First-principles data

compound  space group  method  ΔH_mix relative to TaN (P-6m2) and NbN (P-6m2) [meV/atom]
Ta2NbN3  R32, no. 155  AM05  -2.354